DFT results

Q: What does vdW-DF give for Mg2Zn5O7 in Imm2 (Imm2 order with 48% unlike pairs)?
A: The E − E(Imm2 order, 29% unlike pairs) is -6.193 meV/atom.

Task: estimate the GFN1-xTB (tight binding) result for Al₂Ga₅N₇ in Imm2 (Imm2 ordering, 43% unlike pairs).
Answer: E − E(Imm2 order, 29% unlike pairs) -6.778 meV/atom